Calculations on a (001)-oriented surface of SnAuCu (I4/mmm) (6.5 Å thick) with PBEsol (remark: doubtful) yield a near-Fermi-level density of states (DOS, window half-width ≈ 0.2 eV) of 0.321 states/eV per atom. Calculations on Al$_2$Co (P$\bar{3}$m1) with BLYP yield a near-Fermi-level density of states (DOS, window half-width ≈ 0.2 eV) of 0.627 states/eV per atom, a mean magnitude of the group velocity on the Fermi surface of 4.493 10⁵ m/s, a spin polarization near the Fermi level of -10.56 % and a largest on-site spin moment of 0.568 Bohr magnetons. Calculations on the (110) surface of CrB4 (Immm) (4.8 Å film) with r²SCAN+rVV10 (remark: doubtful) yield a near-Fermi-level density of states (DOS, window half-width ≈ 0.2 eV) of 0.490 states/eV per atom. With PBE, we obtain for a (11$\bar{2}$0)-oriented surface of BiSnCuAu (P3m1) (8.9 Å thick) a near-Fermi-level density of states (DOS, window half-width ≈ 0.2 eV) of 0.444 states/eV per atom.